Task: estimate the a tunnelling model on r²SCAN (VASP, relaxed) result for the Ga-for-Ge substitution at site 3 in plane 1 of the a-Ti0.33(Si,Ge)0.67-on-Si0.5Ge0.5 contact (coordination 2 Ti + 1 Ge + 2 Si, sample 3).
Answer: log10 of the contact resistivity in Ω cm² -9.16

Task: estimate the a tunnelling model on r²SCAN (VASP, relaxed, force limit: 0.01) result for S for Si in the film (site 15, with 6 Ti and 2 Si as neighbours) at a contact of amorphous Ti0.50Si0.50 on Si, wide sample 8.
Answer: log10 of the contact resistivity in Ω cm² -9.10

Task: estimate the a tunnelling model on r²SCAN (VASP, relaxed) result for As for Si in the film (site 13, with 6 Ti and 1 Si as neighbours) at a contact of amorphous Ti0.50Si0.50 on Si, sample 8.
Answer: log10 of the contact resistivity in Ω cm² -9.16

Task: estimate the a tunnelling model on r²SCAN (VASP, relaxed) result for C in a void of the film (site 3, with 2 Ti, 1 Ge and 3 Si as neighbours) at a contact of amorphous Ti0.50(Si,Ge)0.50 on Si0.5Ge0.5, sample 10.
Answer: log10 of the contact resistivity in Ω cm² -9.13